Computed values

According to DD-r²SCAN, a pair made of substitutional Sb and substitutional Te (SbSi–TeSi) in diamond cubic silicon (N↑ − N↓ equivalent to 1 μB at q = +2 and 0 μB at q = +1) (remark: it has rearranged away from the named sites; the pair isn't bound at some charges; one vibration describes it poorly; such values missed their lab check) has an electron–phonon coupling strength (Huang–Rhys factor) in charge state +2, from the geometry of charge state +1 of 65, an energy of the effective phonon mode at charge +2, 1D configuration coordinate for the +2/+1 transition of 8 meV, an electron–phonon coupling strength (Huang–Rhys factor) in charge state +1, from the geometry of charge state +2 of 26 and an energy of the effective phonon mode at charge +1, 1D configuration coordinate for the +2/+1 transition of 10 meV. According to DD-r²SCAN, a pair made of a Ti dopant on a Hf site and N in an interstitial position (Ti(Hf)–N(i)) in monoclinic hafnia (μ_tot(q = -1) = 0 μB, μ_tot(q = -2) = 1 μB, q = -2 in a metastable atomic configuration) (remark: one charge is never the lowest (negative U); one vibration describes it poorly; such values missed their lab check) has an electron–phonon coupling strength (Huang–Rhys factor) in charge state -1, from the geometry of charge state -2 of 38, an energy of the effective phonon mode at charge -1, 1D configuration coordinate for the -1/-2 transition of 25 meV, an electron–phonon coupling strength (Huang–Rhys factor) in charge state -2, from the geometry of charge state -1 of 31, an energy of the effective phonon mode at charge -2, 1D configuration coordinate for the -1/-2 transition of 28 meV and a full width at half maximum of the emission band at 0 K for electron capture at charge -1 of 0.42 eV. At the r2SCAN level, a pair made of the Si vacancy and H in an interstitial position (V(Si)–H(i)) in α-quartz silicon dioxide (N↑ − N↓ equivalent to 2 μB at q = +1 and 1 μB at q = 0) (remark: one vibration describes it poorly; from an extrapolated curve; such values missed their lab check) shows an electron–phonon coupling strength (Huang–Rhys factor) in charge state +1, from the geometry of charge state 0 of 41. At the HSE06 level, Si on As's site next to a vacancy of As in zinc-blende GaAs in F-43m (net spin 1 μB at charge -1 and 0 μB at charge -2, in a metastable form at charge -1) (remark: one charge is never the lowest (negative U); the pair isn't bound at some charges; one vibration describes it poorly; such values missed their lab check) shows an electron–phonon coupling strength (Huang–Rhys factor) in charge state -1, from the geometry of charge state -2 of 53, an energy of the effective phonon mode at charge -1, 1D configuration coordinate for the -1/-2 transition of 9 meV, an electron–phonon coupling strength (Huang–Rhys factor) in charge state -2, from the geometry of charge state -1 of 40, an energy of the effective phonon mode at charge -2, 1D configuration coordinate for the -1/-2 transition of 13 meV and a 0 K emission peak width (FWHM) for capture of a VBM hole by the -2 charge state of 0.09 eV.